DFT results

Task: estimate the r2SCAN result for MoCoNi2Al2 (space group I4/mmm).
Answer: net magnetization 0.28 μB per atom

Q: What does PBEsol give for Al<sub>2</sub>In<sub>2</sub>N<sub>7</sub>Sc<sub>3</sub> (space group R-3m, #166) ((0001) plane strained biaxially by -2%)?
A: The wavenumber of the lowest-lying optical phonon at the Brillouin zone centre (negative if imaginary) is 76.68 cm-1.

Q: What does PET-OMat-S (machine-learned potential) give for LiScAuIn (space group F-43m)?
A: The wavenumber of the lowest-lying optical phonon at the Brillouin zone centre (negative if imaginary) is 125.2 cm-1, the orientation-averaged phonon thermal conductivity at 300 K is 4.385 W m⁻¹ K⁻¹ and the direction-averaged lattice contribution to the thermal conductivity at 300 K with every element isotopically pure is 4.427 W m⁻¹ K⁻¹.

Task: estimate the r2SCAN+D3(BJ) result for Ag<sub>2</sub>C<sub>2</sub>N<sub>2</sub>OS (space group Pm, #6).
Answer: formation enthalpy -0.01 eV/atom

Q: What does rVV10 give for HgPtCl6 (space group C2/m) (-3% uniaxial strain along [001]) (remark: without LO-TO splitting)?
A: The highest optical phonon frequency at Γ is 312 cm-1.

Q: What does rMS-RPBEl give for Co<sub>2</sub>CuTi<sub>3</sub> (space group P4/mmm, #123) ((001) plane strained biaxially by +1.5%)?
A: The density of states within about 0.2 eV of the Fermi energy is 0.681 states/eV per atom, the spin polarization ratio near the Fermi energy is 34.54 % and the maximum atom-resolved spin moment is 1.362 μB.

Task: estimate the PET-MAD-S 1.6 (machine-learned potential) result for CsCdTlF4 (space group #107).
Answer: average volume per atom 20.1 A^3/atom

Task: estimate the HSE06 result for AgNb<sub>5</sub> (space group Cmmm, #65) (remark: without LO-TO splitting).
Answer: highest optical phonon frequency at Γ 235 cm-1

Q: What does r2SCAN give for Be<sub>3</sub>CdTe<sub>6</sub>Zn<sub>2</sub> (space group P3m1, #156)?
A: The calculated energy gap is 1.68 eV.

Q: What does PET-MAD-S 1.6 (machine-learned potential) give for Cu2ZnI4 (space group I-42m)?
A: The formation enthalpy is -0.55 eV/atom.

Q: What does PBEsol give for Ir<sub>7</sub>Ru (space group P-6m2, #187)?
A: The density of states within about 0.4 eV of the Fermi energy is 1.127 states/eV per atom, the G<sub>VRH</sub> is 164.3 GPa, the aggregate Young's modulus Y (VRH) is 431.4 GPa, the frequency of the highest optical mode at Γ in the computed cell is 220.3 cm-1, the ΔH<sub>mix</sub> from the P63/mmc end members Ru and Ir is -29.17 meV per atom and the ν<sub>H</sub> is 0.313.

Q: What does HSEsol give for As<sub>4</sub>Cu<sub>3</sub>ReV<sub>4</sub> (space group I4mm, #107) (remark: doubtful: the cell and its end members may not have kept one structure)?
A: The E<sub>mix</sub> (ref. VCuAs and VReAs, both P4/nmm) is -37.56 meV per atom.

Q: What does MACE-MPA-0 (machine-learned potential) give for MgNb<sub>2</sub>Ti (space group P4/mmm, #123)?
A: The formation enthalpy is 0.13 eV/atom.

Task: estimate the r2SCAN result for GaO<sub>8</sub>P<sub>2</sub>Rb<sub>3</sub> (space group C2/m, #12).
Answer: calculated lowest direct bandgap 5.283 eV

Task: estimate the LDA result for AgAlCuZn (space group F-43m, #216).
Answer: average volume per atom 13.7 A^3/atom

Q: What does vdW-DF-cx give for scheelite-type AsLaO<sub>4</sub>?
A: The average volume per atom is 13.3 A^3/atom.

Q: What does PBEsol give for BiInPd (space group P6<sub>3</sub>mc, #186)?
A: The bulk modulus B<sub>0</sub> is 72 GPa.

Q: What does HSE06 give for Hg<sub>3</sub>Se<sub>5</sub>Zn<sub>2</sub> (space group Imm2, #44)?
A: The calculated energy gap is 0.63 eV.

Q: What does PET-OMAD-S (machine-learned potential) give for BaGa2S2Se2 (space group Cccm)?
A: The G<sub>VRH</sub> is 17.44 GPa, the aggregate Young's modulus Y (VRH) is 43.96 GPa, the ν<sub>H</sub> is 0.261, the speed of sound (longitudinal, polycrystalline) is 3.491 km/s, the speed of sound (shear waves, polycrystal) is 1.987 km/s and the Debye temperature from elastic constants is 219.7 K.

Task: estimate the r2SCAN result for Cu<sub>2</sub>InRh (space group P4/mmm, #123) (+2.4% axial strain in the [001] direction).
Answer: unit-cell edge length a 3.769 Å, lattice parameter c 4.030 Å, ρ 9.999 g/cm^3, average nearest-neighbour interatomic distance 2.665 Å, min. Cu–1NN distance 2.665 Å and longest Cu–X distance (X = first-shell neighbor) 2.759 Å

Task: estimate the HSE06 result for α-GeTe (space group R3m, #160) (+3% axial strain in the [11-20] direction).
Answer: calculated energy gap 0.58 eV
Experimentally, unstrained GeTe (R3m) has an optical gap of 0.8 eV (crystalline, approximate absorption edge, probably Burstein-shifted above the true gap).

Task: estimate the PBEsol result for AlN<sub>2</sub>RuZr<sub>4</sub> (space group P-6m2, #187).
Answer: density of states within about 0.2 eV of the Fermi energy 0.478 states/eV per atom, G<sub>VRH</sub> 94.17 GPa, aggregate Young's modulus Y (VRH) 239.4 GPa, C<sub>11</sub> 317.1 GPa, C<sub>12</sub> 95.76 GPa and C<sub>13</sub> 107.7 GPa

Task: estimate the r2SCAN result for FeRuScTi (space group F-43m, #216) (remark: doubtful; without LO-TO splitting).
Answer: highest optical phonon frequency at Γ 282 cm-1

Q: What does r2SCAN+D3(BJ) give for PtS<sub>2</sub>SeSnTe (space group C2/m, #12) (under uniaxial strain of +2.4% in the [010] direction, other dimensions fixed)?
A: The energy difference ΔE with respect to the unstrained lattice is 5.356 meV per atom and the uniaxial tensile stress (negative in compression) is 2.931 GPa.